Computed values

zinc-blende GaP in F-43m, vacancy of P, net spin 0 μB at charge +3 and 1 μB at charge +2 / r²SCAN (remark: one charge is never the lowest (negative U); one charge would lose its carrier to a band; such values missed their lab check) / emission FWHM at 0 K for electron capture in charge state +3 0.15 eV
cubic BAs in #216, Cu replacing B, spin state with total moment 1 μB for defect charge -1 and 0 μB for defect charge -2 / HISS (remark: such values missed their lab check) / emission FWHM at 0 K for electron capture in charge state -1 0.13 eV / emission FWHM at 0 K for hole capture in charge state -2 0.13 eV
HfO2 in Pca21, C on O's site, on the O site with 4 Hf neighbours at a mean 2.18 Å, net spin 1 μB at charge +3 and 0 μB at charge +2 / HSE06 (remark: it has rearranged away from the named sites; such values missed their lab check) / emission FWHM at 0 K for electron capture in charge state +3 0.51 eV / emission FWHM at 0 K for hole capture in charge state +2 0.53 eV
rhombohedral LaAlO3, point defect Cu_Al, M_tot = 0 μ_B at q = +2, M_tot = 1 μ_B at q = +1 / HISS (remark: the spin is unsure; a lower electronic state was found; such values missed their lab check) / emission FWHM at 0 K for electron capture in charge state +2 0.56 eV
zinc-blende InP in F-43m, Nb on In's site, net spin 0 μB at charge +2 and 1 μB at charge +1 / r²SCAN (remark: such values missed their lab check) / emission FWHM at 0 K for electron capture in charge state +2 0.14 eV
3C-SiC in F-43m, No. 216, point defect Cl_C, M_tot = 0 μ_B at q = +3, M_tot = 1 μ_B at q = +2 / HSE06 (remark: such values missed their lab check) / emission FWHM at 0 K for electron capture in charge state +3 0.27 eV / emission FWHM at 0 K for hole capture in charge state +2 0.27 eV
cubic Y2O3 in Ia-3, Cu on Y's site, on the Y site with 6 O neighbours at a mean 2.28 Å, net spin 1 μB at charge +1 and 2 μB at charge 0, in a metastable form at charge +1 / HSE06 (remark: may be a broken-symmetry spin state; such values missed their lab check) / emission FWHM at 0 K for electron capture in charge state +1 0.57 eV
bixbyite In2O3 in Ia-3, Ag on In's site, on the In site with 6 O neighbours at a mean 2.19 Å, net spin 1 μB at charge +1 and 0 μB at charge 0, in a metastable form at charge +1 / HISS (remark: such values missed their lab check) / emission FWHM at 0 K for electron capture in charge state +1 0.48 eV
corundum (Al2O3), Bi substituting for Al, spin-polarized, total moment 1 μB at charge state -1 and 0 μB at charge state -2 / r²SCAN (remark: such values missed their lab check) / emission FWHM at 0 K for hole capture in charge state -2 0.67 eV
rutile TiO2 in P42/mnm, Mn on Ti's site, net spin 3 μB at charge 0 and 4 μB at charge -1 / HSE06 (remark: depends on the cell's size; such values missed their lab check) / emission FWHM at 0 K for electron capture in charge state 0 0.51 eV
diamond (C), point defect N_i, M_tot = 1 μ_B at q = 0, M_tot = 0 μ_B at q = -1 / r²SCAN (remark: such values missed their lab check) / emission FWHM at 0 K for electron capture in charge state 0 0.17 eV / emission FWHM at 0 K for hole capture in charge state -1 0.17 eV
zinc-blende SiGe, P_Ge–V_Ge, ordered-alloy cell, spin magnetization 0 μB with defect charge +1 and 1 μB with defect charge 0, defect charge 0 taken in a metastable atomic arrangement / HISS (remark: the same atoms are lower as another defect; such values missed their lab check) / emission FWHM at 0 K for electron capture in charge state +1 0.12 eV
wurtzite AlN, Zn_Al–V_Al, M_tot = 2 μ_B at q = 0, M_tot = 3 μ_B at q = -1 / r²SCAN (remark: the spin is unsure; may be a broken-symmetry spin state; such values missed their lab check) / emission FWHM at 0 K for electron capture in charge state 0 0.43 eV
β-Ga2O3 in C2/m, Os on Ga's site, on the Ga site with 6 O neighbours at a mean 2.00 Å, net spin 3 μB at charge +2 and 2 μB at charge +1 / DD-r2SCAN (remark: such values missed their lab check) / emission FWHM at 0 K for electron capture in charge state +2 0.55 eV
zinc-blende ZnSe in F-43m, Sn on Zn's site, net spin 1 μB at charge +1 and 0 μB at charge 0 / HSE06 (remark: such values missed their lab check) / emission FWHM at 0 K for electron capture in charge state +1 0.22 eV / emission FWHM at 0 K for hole capture in charge state 0 0.20 eV
hexagonal GaN, Mn_Ga–V_N, M_tot = 3 μ_B at q = +2, M_tot = 4 μ_B at q = +1 / HISS (remark: a lower electronic state was found; such values missed their lab check) / emission FWHM at 0 K for electron capture in charge state +2 0.49 eV
β-Si3N4, Ge_Si–Hf_Si, net spin moment: 1 μB for charge -1, 0 μB for charge -2, metastable defect configuration for charge -2 / HSE06 (remark: one charge is never the lowest (negative U); such values missed their lab check) / emission FWHM at 0 K for hole capture in charge state -2 0.75 eV
CuAu-I ordered InGaAs2 in P-4m2, Au on Ga's site, net spin 0 μB at charge 0 and 1 μB at charge -1 / HISS (remark: the spin is unsure; such values missed their lab check) / emission FWHM at 0 K for electron capture in charge state 0 0.09 eV / emission FWHM at 0 K for hole capture in charge state -1 0.09 eV
ZrSiO4 in I41/amd, vacancy of Zr, net spin 2 μB at charge +2 and 1 μB at charge +1 / HISS (remark: such values missed their lab check) / emission FWHM at 0 K for electron capture in charge state +2 0.64 eV
rutile GeO2, point defect Os_Ge, M_tot = 2 μ_B at q = 0, M_tot = 1 μ_B at q = -1 / HSE06 (remark: such values missed their lab check) / emission FWHM at 0 K for hole capture in charge state -1 0.58 eV
HfZrO4 in Pc, No. 7, V_O–H_i, O site, CN = 2 Hf + 2 Zr, ⟨d⟩ = 2.19 Å, M = 0 μB (q = -1) and 1 μB (q = -2), metastable geometry for q = -2 / DD-r2SCAN (remark: the host also self-traps holes; such values missed their lab check) / emission FWHM at 0 K for hole capture in charge state -2 0.48 eV
diamond cubic Si, S_Si–S_Si, M_tot = 1 μ_B at q = +1, M_tot = 0 μ_B at q = 0 / r²SCAN (remark: depends on the cell's size; such values missed their lab check) / emission FWHM at 0 K for electron capture in charge state +1 0.04 eV / emission FWHM at 0 K for hole capture in charge state 0 0.04 eV
cubic Sc2O3 in Ia-3, N on O's site, net spin 2 μB at charge +3 and 1 μB at charge +2 / HSE06 (remark: one charge is never the lowest (negative U); such values missed their lab check) / emission FWHM at 0 K for electron capture in charge state +3 0.66 eV
monoclinic ZrO2 in P21/c, No. 14, point defect Au_Zr, M_tot = 1 μ_B at q = 0, M_tot = 0 μ_B at q = -1 / HISS (remark: one charge is never the lowest (negative U); such values missed their lab check) / emission FWHM at 0 K for electron capture in charge state 0 0.62 eV
wurtzite ZnO, Sn_Zn–H_i, M_tot = 1 μ_B at q = +2, M_tot = 0 μ_B at q = +1 / HSE06 (remark: one charge is never the lowest (negative U); the pair isn't bound at some charges; such values missed their lab check) / emission FWHM at 0 K for electron capture in charge state +2 0.41 eV
hexagonal La2O3 in P-3m1, No. 164, point defect N_O, M_tot = 0 μ_B at q = +5, M_tot = 1 μ_B at q = +4 / r²SCAN (remark: an unsure charge correction; such values missed their lab check) / emission FWHM at 0 K for electron capture in charge state +5 0.52 eV